Simulation summary

compound & functional & remark & result \\
\hline
amorphous Co–Cu–Zr–B (71 at.% Co, 7 at.% Cu, 7 at.% Zr and 15 at.% B) & r²SCAN & a learned potential made the glass & density 8.286 g/cc; average number of nearest neighbors per atom 12.1; avg. bond length 2.485 angstrom; energy of formation 0.0122 eV/atom \\
amorphous Sb20Ge18Se62 & r²SCAN+rVV10 & a learned potential made the glass & density 4.714 g/cc; modulus of elasticity 18.4 GPa; average number of nearest neighbors per atom 2.63; avg. bond length 2.506 angstrom; energy of formation -0.201 eV/atom \\
amorphous Ge25Se45Te30 & r²SCAN+rVV10 & a learned potential made the glass & density 4.644 g/cc; modulus of elasticity 16.2 GPa; average number of nearest neighbors per atom 2.51; avg. bond length 2.485 angstrom; energy of formation -0.0953 eV/atom \\
amorphous Co–Nb–B (63 at.% Co, 13 at.% Nb and 24 at.% B) & r²SCAN & a learned potential made the glass & density 8.297 g/cc; avg. bond length 2.442 angstrom; energy of formation -0.0501 eV/atom \\
amorphous AlHfSrO$_x$ (Al:Hf:Sr = 62:26:12) & r²SCAN+rVV10 & a learned potential made the glass & density 5.230 g/cc; modulus of elasticity 129 GPa; mean cation coordination number 5.33; avg. bond length 2.036 angstrom; energy of formation -3.38 eV/atom \\
amorphous LaTiNbO$_x$ (La:Ti:Nb = 50:31:19) & r²SCAN+rVV10 & a learned potential made the glass & density 5.410 g/cc; modulus of elasticity 84.8 GPa; mean cation coordination number 6.48; avg. bond length 2.269 angstrom; energy of formation -3.50 eV/atom \\
amorphous Hf-Al-O-N (cation ratio Hf:Al = 93:7, N/(N+O) = 0.5) & r²SCAN+rVV10 & a learned potential made the glass & density 9.756 g/cc; modulus of elasticity 167 GPa; mean cation coordination number 5.80; avg. bond length 2.125 angstrom; energy of formation -2.65 eV/atom \\
amorphous SiLaTiO$_x$ (Si:La:Ti = 52:38:10) & r²SCAN+rVV10 & a learned potential made the glass & density 4.326 g/cc; modulus of elasticity 81.9 GPa; mean cation coordination number 5.35; avg. bond length 2.116 angstrom; energy of formation -3.35 eV/atom \\
amorphous Co–B–P (70 at.% Co, 21 at.% B and 9 at.% P) & r²SCAN & a learned potential made the glass & density 7.924 g/cc; average number of nearest neighbors per atom 11.7; avg. bond length 2.377 angstrom; energy of formation -0.0580 eV/atom \\
amorphous Si-B-O-N (cation ratio Si:B = 63:37, N/(N+O) = 0.31) & r²SCAN+rVV10 & a learned potential made the glass & density 2.276 g/cc; modulus of elasticity 88.5 GPa; mean cation coordination number 3.62; avg. bond length 1.585 angstrom; energy of formation -2.17 eV/atom \\
amorphous Si69Al31 oxynitride with 19% N & r²SCAN+rVV10 & a learned potential made the glass & density 2.575 g/cc; modulus of elasticity 112 GPa; mean cation coordination number 4.04; avg. bond length 1.696 angstrom; energy of formation -2.59 eV/atom \\
amorphous Si-Al-Zr-O-N (cation ratio Si:Al:Zr = 48:36:16, N/(N+O) = 0.5) & r²SCAN+rVV10 & a learned potential made the glass & density 3.446 g/cc; modulus of elasticity 162 GPa; mean cation coordination number 4.39; avg. bond length 1.850 angstrom; energy of formation -2.14 eV/atom \\
amorphous HfLuO$_x$ (Hf:Lu = 56:44) & r²SCAN+rVV10 & a learned potential made the glass & density 9.491 g/cc; modulus of elasticity 152 GPa; mean cation coordination number 6.27; avg. bond length 2.165 angstrom; energy of formation -3.77 eV/atom \\
amorphous Ga–Si–Sb–S (10 at.% Ga, 11.5 at.% Si, 24 at.% Sb and 54.5 at.% S) & a learned potential & - & density 3.435 g/cc; atomic number density 36.35 atoms/nm³; average number of nearest neighbors per atom 2.80 \\
amorphous Si-B-O-N (cation ratio Si:B = 94:6, N/(N+O) = 0.82) & r²SCAN+rVV10 & a learned potential made the glass & density 2.934 g/cc; modulus of elasticity 224 GPa; mean cation coordination number 3.98; avg. bond length 1.715 angstrom; energy of formation -1.32 eV/atom \\